First-principles data

With PBE, we obtain for Ti3Co2NiSi3 (space group Amm2) (+1.5% biaxial strain in the (001) plane) a cell volume per atom of 13.3 Å³ per atom.